First-principles data

According to DFT (LDA), tetragonal titanium dioxide (TiO2) [I41/amd, no. 141] has a formation energy per atom of -3.17 eV atom⁻¹. When TiO2 (phase not stated) is measured, the formation enthalpy is -944.7 kJ/mol (298 K).
According to SevenNet-0 (machine-learned potential), monoclinic hafnium zirconium titanium silicide Hf2ZrTiSi4 [Pm, no. 6] has a bulk modulus B of 147 GPa.